First-principles data

At the ωB97M-V/SMD//B3LYP-D4 level, the second intermediate in the aqueous cleavage of the Si-O bond of SiF3-OSi(OH)3 (a cluster model of SiO2) by HF (2 further explicit waters, etchant at 1 mol/L, associative path; at this point: adduct) shows a Si-O Wiberg bond order (bond to the leaving group) of 0.38, an intrinsic atomic orbital charge on the central Si of 2.01 e and an intrinsic atomic orbital charge on the leaving O of -0.86 e.
According to ωB97M-V/SMD//B3LYP-D4, the aqueous first transition state of Si-O bond cleavage by anionic H2F3⁻ in Si(CH3)(OH)2-OSi(OH)3, an OSG low-k cluster model (3 further explicit waters, etchant at 1 mol/L, associative path; at this point: Si-F forms and 2 H transfers) has a Si-O Wiberg bond order (bond to the leaving group) of 0.70, an intrinsic atomic orbital charge on the central Si of 1.82 e, an intrinsic atomic orbital charge on the leaving O of -1.02 e and a Si-F Wiberg bond order (forming bond) of 0.20.
According to ωB97M-V/SMD//B3LYP-D4, the third intermediate in the aqueous cleavage of the Si-O bond of Si(OSiH3)(OH)2-OH (a cluster model of SiO2) by HF2⁻ with NH4⁺ (3 further explicit waters, etchant at 1 mol/L, its parts already together, associative path; at this point: adduct) has a Si-O Wiberg bond order (bond to the leaving group) of 0.41, an intrinsic atomic orbital charge on the central Si of 1.91 e, an intrinsic atomic orbital charge on the leaving O of -0.73 e and a Si-F Wiberg bond order (new bond) of 0.50.
According to ωB97M-V/SMD//B3LYP-D4, the first intermediate in H3PO4-induced Si–O bond rupture in water for a SiF3–OSi(OH)3 cluster representing SiO2 (1 further explicit water, etchant at 1 mol/L, associative path; at this point: adduct) has a Si-O Wiberg bond order (bond to the leaving group) of 0.68, an intrinsic atomic orbital charge on the central Si of 2.04 e and an intrinsic atomic orbital charge on the leaving O of -1.02 e.